At the r²SCAN+rVV10 level, the band of the symmetric C-H stretch of CH3 bonded to C (2 modes per cell) at the reacting site after the step O-H* + Ru(EtCp)(dmpd) → O-Ru(dmpd)* + EtCpH (dmpd = 2,4-dimethylpentadienyl) on OH-terminated α-cristobalite SiO2(101) with 4.9 single Si-OH groups per nm² (simulation cell of 1.6 nm²) (remark: such values missed their lab check in r2SCAN+rVV10; the product may have lower forms) shows a lowest harmonic frequency in the band of 3006 cm^-1 and a maximum harmonic wavenumber among the band's modes of 3012 cm^-1.